Relaxed structures from a DFT study of these cases:
- solid Co2(C11H28Si4)(CO)6 (C11H28Si4 has SMILES C#C[Si]([Si](C)(C)C)([Si](C)(C)C)[Si](C)(C)C); molecular crystal
- gaseous Co2(C11H28Si4)(CO)6 (C11H28Si4 has SMILES C#C[Si]([Si](C)(C)C)([Si](C)(C)C)[Si](C)(C)C)

They can include metastable forms, forms that only their symmetry keeps from distorting, and reference structures, such as a clean host or a free molecule. Many lattices were held, and may come from another functional.

The crystal (Co2(C11H28Si4)(CO)6), relaxed in rev-vdW-DF2 with the lattice free:
{"group": "Pbca", "cell": {"a": 12.58, "b": 14.252, "c": 29.398}, "sites": [["C", "8c", 0.0109, 0.6847, 0.5262], ["C", "8c", 0.0191, 0.5235, 0.0841], ["C", "8c", 0.0287, 0.7337, 0.4072], ["C", "8c", 0.0373, 0.0357, 0.3154], ["C", "8c", 0.0604, 0.0465, 0.1198], ["C", "8c", 0.0648, 0.6911, 0.7398], ["C", "8c", 0.0695, 0.6644, 0.4329], ["C", "8c", 0.0922, 0.665, 0.9869], ["C", "8c", 0.1093, 0.1913, 0.2153], ["C", "8c", 0.1132, 0.0574, 0.0328], ["C", "8c", 0.1249, 0.1853, 0.521], ["C", "8c", 0.1277, 0.6283, 0.2898], ["C", "8c", 0.1763, 0.0493, 0.6564], ["C", "8c", 0.1833, 0.2425, 0.3874], ["C", "8c", 0.2002, 0.1893, 0.0981], ["C", "8c", 0.2007, 0.1267, 0.8049], ["C", "8c", 0.2235, 0.0441, 0.8987], ["Co", "8c", 0.004, 0.2497, 0.0257], ["Co", "8c", 0.0799, 0.1342, 0.0785], ["H", "8c", 0.0003, 0.6058, 0.185], ["H", "8c", 0.0159, 0.6271, 0.7394], ["H", "8c", 0.0315, 0.0062, 0.2809], ["H", "8c", 0.0482, 0.7297, 0.708], ["H", "8c", 0.0525, 0.5948, 0.0878], ["H", "8c", 0.063, 0.012, 0.5568], ["H", "8c", 0.0645, 0.0307, 0.4265], ["H", "8c", 0.0966, 0.2492, 0.8834], ["H", "8c", 0.1155, 0.5847, 0.2592], ["H", "8c", 0.1177, 0.1031, 0.8084], ["H", "8c", 0.1178, 0.583, 0.3198], ["H", "8c", 0.1223, 0.0456, 0.3232], ["H", "8c", 0.1223, 0.1634, 0.2498], ["H", "8c", 0.1298, 0.1352, 0.1911], ["H", "8c", 0.1366, 0.0387, 0.9026], ["H", "8c", 0.1385, 0.6196, 0.4377], ["H", "8c", 0.1488, 0.6697, 0.7391], ["H", "8c", 0.1653, 0.2496, 0.2097], ["H", "8c", 0.1866, 0.0827, 0.69], ["H", "8c", 0.2002, 0.2324, 0.4239], ["H", "8c", 0.2011, 0.1895, 0.7831], ["H", "8c", 0.2073, 0.1781, 0.3694], ["H", "8c", 0.2107, 0.6531, 0.2892], ["H", "8c", 0.2113, 0.5217, 0.1585], ["H", "8c", 0.2226, 0.0901, 0.6315], ["H", "8c", 0.2416, 0.5453, 0.9329], ["H", "8c", 0.2454, 0.0707, 0.7875], ["H", "8c", 0.2484, 0.0197, 0.3812], ["O", "8c", 0.0253, 0.6465, 0.5604], ["O", "8c", 0.0478, 0.5134, 0.646], ["O", "8c", 0.1306, 0.0075, 0.0027], ["O", "8c", 0.1576, 0.6113, 0.9968], ["O", "8c", 0.2053, 0.1461, 0.5171], ["O", "8c", 0.2213, 0.7225, 0.1111], ["Si", "8c", 0.0314, 0.0395, 0.6404], ["Si", "8c", 0.0334, 0.7317, 0.2904], ["Si", "8c", 0.0603, 0.6843, 0.8591], ["Si", "8c", 0.2454, 0.6516, 0.8636]]}

A free molecule (17 C, 2 Co, 28 H, 6 O and 4 Si atoms), relaxed in rev-vdW-DF2:
57
pbc="F F F"
H 0.687 0.338 3.873
H -0.803 -0.621 3.696
H -0.851 0.959 4.513
H -0.464 3.511 3.161
H -0.261 3.701 1.404
H 1.058 3.017 2.386
H -3.115 0.463 1.869
H -2.904 1.954 0.915
H -3.059 2.041 2.688
H 2.958 2.496 -0.918
H 1.86 3.418 0.14
H 2.083 3.903 -1.558
H -1.223 3.528 -0.746
H -1.853 2.388 -1.957
H -0.822 3.744 -2.467
H 1.383 2.114 -3.801
H 0.307 0.707 -3.668
H 1.98 0.602 -3.075
H 3.359 -0.727 -1.442
H 2.598 -2.323 -1.247
H 4.094 -1.939 -0.364
H 1.312 -3.128 1.5
H 2.819 -2.673 2.322
H 1.272 -1.965 2.847
H 2.693 0.827 2.543
H 3.464 1.275 1.004
H 4.146 -0.037 1.993
H -3.461 -0.485 -0.487
O -2.552 0.615 -3.967
O -3.493 -3.608 -3.606
O 0.981 -2.3 -3.389
O 0.41 -4.549 -0.764
O -4.363 -4.266 -0.362
O -1.724 -2.721 2.767
C -2.185 -0.271 -3.314
C -2.798 -2.833 -3.099
C -0.064 -2.055 -2.955
C -0.469 -3.838 -0.508
C -3.361 -3.689 -0.308
C -1.753 -2.71 1.608
C -0.395 0.399 3.677
C -0.035 3.045 2.258
C -2.634 1.453 1.858
C 1.999 3.036 -0.881
C -0.977 2.991 -1.675
C 1.103 1.263 -3.156
C 3.134 -1.523 -0.715
C 1.847 -2.289 1.967
C 3.204 0.426 1.654
C -2.528 -1.007 -0.68
C -1.194 -0.874 -0.545
Si -0.761 1.309 2.063
Si 0.578 1.936 -1.471
Si 2.155 -0.871 0.76
Si 0.159 0.237 0.138
Co -1.704 -1.648 -2.333
Co -1.837 -2.748 -0.148

A free molecule (17 C, 2 Co, 28 H, 6 O and 4 Si atoms), relaxed in rev-vdW-DF2:
57
pbc="F F F"
H -3.594 0.329 1.642
H -2.59 1.369 2.684
H -3.353 -0.09 3.355
H -2.515 -2.869 2.505
H -1.015 -3.163 1.594
H -2.461 -2.546 0.753
H 0.035 0.279 3.923
H 0.631 -1.35 3.528
H -0.87 -1.153 4.461
H -1.884 3.436 -0.516
H -2.952 2.458 0.523
H -3.477 2.923 -1.113
H -3.748 -0.455 -0.581
H -2.837 -1.183 -1.925
H -3.977 0.142 -2.243
H -2.01 2.086 -3.522
H -0.867 0.73 -3.59
H -0.36 2.28 -2.883
H 1.193 3.326 -1.166
H 2.632 2.28 -1.197
H 2.598 3.714 -0.144
H 3.408 0.614 1.358
H 3.257 2.074 2.358
H 2.338 0.609 2.782
H -0.157 2.496 2.861
H -0.601 3.475 1.443
H 0.883 3.846 2.353
H -0.129 -3.456 -0.761
O -1.319 -2.093 -4.033
O 2.71 -3.729 -4.133
O 2.208 0.867 -3.452
O 4.487 -0.268 -1.089
O 3.45 -4.955 -1.021
O 2.596 -2.389 2.414
C -0.331 -1.928 -3.448
C 2.103 -2.962 -3.511
C 1.816 -0.161 -3.091
C 3.662 -1.044 -0.839
C 3.054 -3.882 -0.844
C 2.494 -2.314 1.261
C -2.858 0.324 2.46
C -1.881 -2.488 1.687
C -0.274 -0.736 3.63
C -2.608 2.606 -0.51
C -3.228 -0.235 -1.526
C -1.2 1.575 -2.974
C 1.987 2.886 -0.543
C 2.698 1.219 1.94
C 0.245 3.025 1.983
C 0.527 -2.606 -0.928
C 0.627 -1.284 -0.69
Si -1.331 -0.72 2.065
Si -1.863 1.05 -1.285
Si 1.278 1.879 0.886
Si -0.196 0.172 0.167
Co 1.18 -1.761 -2.566
Co 2.391 -2.249 -0.493
